Simulation summary

La2Al17 in No. 166 by r²SCAN -> nearest-neighbour Al–Al distance 2.66 angstrom, distance between the nearest lanthanum and aluminum atoms 3.30 angstrom
C16H17NO5S in No. 2 by r2SCAN+rVV10 -> distance between the nearest carbon and hydrogen atoms 1.08 angstrom, distance between the nearest carbon and nitrogen atoms 1.16 angstrom, distance between the nearest carbon and oxygen atoms 1.21 angstrom, nearest-neighbour C–C distance 1.34 angstrom, distance between the nearest oxygen and sulfur atoms 1.48 angstrom
Na2LiGaP2 in No. 64 by r²SCAN -> distance between the nearest gallium and phosphorus atoms 2.42 angstrom, distance between the nearest lithium and phosphorus atoms 2.52 angstrom, distance between the nearest sodium and phosphorus atoms 2.94 angstrom
PbPdBr6 in C2/c by r2SCAN+rVV10 -> distance between the nearest palladium and bromine atoms 2.48 angstrom, distance between the nearest lead and bromine atoms 2.99 angstrom
Ba2Zn2Al3 in C2/m by r²SCAN -> distance between the nearest zinc and aluminum atoms 2.58 angstrom, nearest-neighbour Al–Al distance 2.62 angstrom, distance between the nearest barium and zinc atoms 3.46 angstrom
Tb2Ni2Zn in No. 71 by r²SCAN -> nearest-neighbour Ni–Ni distance 2.47 angstrom, distance between the nearest nickel and zinc atoms 2.55 angstrom, distance between the nearest terbium and nickel atoms 2.80 angstrom
MgMnSi4O10 in No. 130 by r2SCAN+U -> distance between the nearest silicon and oxygen atoms 1.60 angstrom, distance between the nearest magnesium and oxygen atoms 2.07 angstrom, distance between the nearest manganese and oxygen atoms 2.12 angstrom
SrCu2Al2 in No. 139 by r²SCAN -> distance between the nearest copper and aluminum atoms 2.51 angstrom, distance between the nearest strontium and copper atoms 3.24 angstrom